{"compound": "3R-TaSe₂", "method": "r²SCAN+rVV10", "per-atom electron population of the occupied Ta(5d) states": 3.9, "per-atom electron population of the occupied Se(4p) states": 4.3, "occupied Se 4p band center relative to the valence band maximum [eV]": -3.01}
{"compound": "double perovskite NbInBa₂O₆", "method": "r²SCAN", "per-atom electron population of the occupied Ba(5p) states": 5.9, "occupied Ba 5p band center relative to the valence band maximum [eV]": -10.44, "per-atom electron population of the occupied In(5s) states": 0.5, "occupied In 5s band center relative to the valence band maximum [eV]": -5.24, "per-atom electron population of the occupied In(5p) states": 0.8, "occupied In 5p band center relative to the valence band maximum [eV]": -3.29}
{"compound": "BaUCuAs3", "space_group": "Cmcm", "method": "r²SCAN+rVV10", "per-atom electron population of the occupied Ba(5p) states": 6.0, "occupied Ba 5p band center relative to the valence band maximum [eV]": -13.31, "per-atom electron population of the occupied U(6d) states": 3.1, "per-atom electron population of the occupied U(5f) states": 2.8, "occupied U 5f band center relative to the valence band maximum [eV]": -0.99, "per-atom electron population of the occupied Cu(3d) states": 9.7}
{"compound": "La4RuSn2", "space_group": "C2/m", "method": "r²SCAN", "per-atom electron population of the occupied La(5d) states": 2.1, "lanthanum 5d band centre (filled states only, Fermi level at zero) [eV]": -1.74, "per-atom electron population of the occupied La(4f) states": 0.2, "lanthanum 4f band centre (filled states only, Fermi level at zero) [eV]": -1.45, "per-atom electron population of the occupied Ru(4d) states": 7.4, "ruthenium 4d band centre (filled states only, Fermi level at zero) [eV]": -2.03}
{"compound": "Sn₃GaSr", "space_group": "No. 12", "method": "r²SCAN", "per-atom electron population of the occupied Ga(4s) states": 1.2, "gallium 4s band centre (filled states only, Fermi level at zero) [eV]": -6.18, "per-atom electron population of the occupied Ga(4p) states": 2.2, "gallium 4p band centre (filled states only, Fermi level at zero) [eV]": -3.24, "per-atom electron population of the occupied Sn(5s) states": 1.6, "tin 5s band centre (filled states only, Fermi level at zero) [eV]": -6.95}
{"compound": "C₁₅H₁₂BrN₃O", "space_group": "No. 4", "method": "r²SCAN+rVV10", "per-atom electron population of the occupied C(2p) states": 2.8, "occupied C 2p band center relative to the valence band maximum [eV]": -4.39, "per-atom electron population of the occupied H(1s) states": 0.7, "occupied H 1s band center relative to the valence band maximum [eV]": -5.27, "per-atom electron population of the occupied O(2p) states": 4.6, "occupied O 2p band center relative to the valence band maximum [eV]": -3.21}
{"compound": "GaScS₃", "space_group": "No. 62", "method": "r²SCAN", "per-atom electron population of the occupied Sc(3d) states": 1.6, "per-atom electron population of the occupied Ga(4s) states": 0.9, "occupied Ga 4s band center relative to the valence band maximum [eV]": -7.45, "per-atom electron population of the occupied Ga(4p) states": 1.7, "per-atom electron population of the occupied S(3p) states": 4.7, "occupied S 3p band center relative to the valence band maximum [eV]": -1.99}
{"compound": "Pt₇MgCa₂P₃", "space_group": "No. 119", "method": "r²SCAN", "per-atom electron population of the occupied Pt(5d) states": 9.0, "platinum 5d band centre (filled states only, Fermi level at zero) [eV]": -3.73, "per-atom electron population of the occupied P(3p) states": 3.8, "phosphorus 3p band centre (filled states only, Fermi level at zero) [eV]": -4.95}
{"compound": "Ga₃ZnPt₄Sr₂", "space_group": "No. 115", "method": "r²SCAN", "per-atom electron population of the occupied Ga(4p) states": 2.4, "gallium 4p band centre (filled states only, Fermi level at zero) [eV]": -3.39}
{"compound": "Al₁₂Cu₇Sr₂", "space_group": "No. 147", "method": "r²SCAN", "per-atom electron population of the occupied Cu(3d) states": 9.7, "copper 3d band centre (filled states only, Fermi level at zero) [eV]": -3.87, "per-atom electron population of the occupied Al(3p) states": 2.4, "aluminum 3p band centre (filled states only, Fermi level at zero) [eV]": -3.44}
{"compound": "CoCeKF₆", "space_group": "No. 163", "method": "r²SCAN+U", "per-atom electron population of the occupied K(3p) states": 6.0, "occupied K 3p band center relative to the valence band maximum [eV]": -13.18, "per-atom electron population of the occupied Ce(5d) states": 0.9, "occupied Ce 5d band center relative to the valence band maximum [eV]": -6.01, "per-atom electron population of the occupied Ce(4f) states": 1.2, "occupied Ce 4f band center relative to the valence band maximum [eV]": -0.42}
{"compound": "IrCoCaP₂", "space_group": "No. 119", "method": "r²SCAN", "per-atom electron population of the occupied Co(3d) states": 8.0, "cobalt 3d band centre (filled states only, Fermi level at zero) [eV]": -2.30, "per-atom electron population of the occupied Ir(5d) states": 8.1, "iridium 5d band centre (filled states only, Fermi level at zero) [eV]": -4.04, "per-atom electron population of the occupied P(3p) states": 3.8, "phosphorus 3p band centre (filled states only, Fermi level at zero) [eV]": -5.38}